β-Si3N4(0001) with 6.0 NH2 and 6.0 NH per nm², band of the wag of NH2 bonded to Hf (mixed with the torsion of NH2 bonded to Hf; 3 modes per cell) at the reacting site after the step N-HfCl(NH2)2* + NH3 → N-Hf(NH2)3* + HCl (earlier: HfCl4 binds at N-H and loses Cl as HCl, then NH3 replaces the grafted group's Cl with NH2, releasing HCl (twice)), 1.5 nm² cell / r²SCAN+rVV10 (remark: such values missed their lab check in r2SCAN+rVV10; the product may have lower forms; less sure, as it couples to atoms that were held) / lower end of the band's harmonic frequency range 423 1/cm / harmonic wavenumber of the highest mode in the band 482 1/cm
p(2×2)-O on Ir(111) at a quarter monolayer in fcc hollows, band of the bend of CH bonded to two C and Ru (mixed with the C-C stretch of CH bonded to two C and Ru; the highest in wavenumber of 7 such; 3 modes per cell) at the reacting site after the step RuCp2 → C10H9Ru* + H* (RuCp2 dissociates at a C-H bond of a ring), 1.0 nm² surface cell / r²SCAN+rVV10 (remark: such values missed their lab check in r2SCAN+rVV10; the product may have lower forms) / lower end of the band's harmonic frequency range 1425 1/cm / harmonic wavenumber of the highest mode in the band 1436 1/cm
OH-terminated α-Al2O3(0001) with 15.3 bridging OH nm⁻², band of the rock of CH3 bonded to C (mixed with the twist of CH2 bonded to C and Zn; wag of CH2 bonded to C and Zn; the lower in wavenumber of 2 such; 2 modes per cell) at the reacting site after the step O-SiMe3* + ZnEt2 → O-ZnEt* + SiMe3Et (earlier: SiMe3(NMe2) binds at O-H and loses NMe2 as HNMe2), 1.4 nm² surface cell / r²SCAN+rVV10 (remark: such values missed their lab check in r2SCAN+rVV10; the product may have lower forms) / lower end of the band's harmonic frequency range 937 1/cm / harmonic wavenumber of the highest mode in the band 958 1/cm
amorphous InGaZnO4 with 6.9 OH per nm², band of the rock of CH3 bonded to C (mixed with the C-C stretch of CH3 bonded to C; the 3rd highest in wavenumber of 3 such; 2 modes per cell) at the reacting site before the step O-SiH2(NHtBu)* + H2O → O-SiH2(OH)* + tBuNH2 (earlier: SiH2(NHtBu)2 binds at O-H and loses NHtBu as tBuNH2), 1.2 nm² cell / r²SCAN+rVV10 (remark: such values missed their lab check in r2SCAN+rVV10; one small patch, and a learned potential made the glass) / lower end of the band's harmonic frequency range 938 1/cm / harmonic wavenumber of the highest mode in the band 966 1/cm